DFT results

formula, case, theory, remark, result
an isolated pair of neutral Ti and Cu atoms, "lowest electronic state found, positive if the Cu end is positive", scalar-relativistic r²SCAN, -, dipole moment (1.1 Å apart) -5.12 D; dipole moment (1.2 Å apart) -4.87 D; dipole moment (1.3 Å apart) -4.69 D; dipole moment (1.4 Å apart) -4.60 D; dipole moment (1.5 Å apart) -4.52 D; dipole moment (1.6 Å apart) -4.39 D
pristine copper (111) substrate, "surface Cu atom (bonded to 9 Cu, and to P of the adsorbate; 0.1 Å below the adsorbate-free surface's top heavy atom; one of 2 alike) beside reacted PCl3 (split into P (on Cu) and 3 × Cl (on Cu)), θ = 1.14 nm⁻²", PBEsol ΔSCF on r²SCAN+rVV10 geometries, "its lab check passed, but had no case like this; other products may be lower", "core-level Cu 2p3/2 binding energy (from the Fermi level, calibrated to one measured line) 933.02 eV; core-level Cu 2p3/2 binding-energy shift (relative to the substrate's own line) 0.20 eV"
"2L PtS2 (antiparallel, AbC CbA)", "out-of-plane pressure of 8 GPa, stacking labeled bottom to top, anions in uppercase", rev-vdW-DF2, not checked against measurements; sensitive to the choice of valence shells, energy (enthalpy) relative to AbC AcB stacking 537.49 meV per unit cell; interlayer spacing between the facing atomic planes 3.049 Å
"titanium-doped Hf0.5Zr0.5O2 in the polar Pca2_1 phase, Ti on 6.25% of cation sites", "film constrained in plane to the (001) net of the polar phase, biaxially strained by -2%, own lowest-energy orientation, alloy modeled by one Hf15Zr15Ti2O64 SQS", DFT-LDA, not checked against measurements, shortest edge of the pseudocubic cell 4.876 Å; middle edge of the pseudocubic cell 5.082 Å; longest edge of the pseudocubic cell 5.201 Å